First-principles data

- vanadium at the [1-10] tilt Σ3 (111) symmetric coincidence-site-lattice grain boundary in BCC Mo, substituting for Mo 2.9 Å from the boundary plane, one solute atom per 0.69 nm²: DFT (r2SCAN) (remark: this method missed its lab check) segregation energy from substitutional solution in bulk molybdenum (negative when the solute is bound) 0.16 eV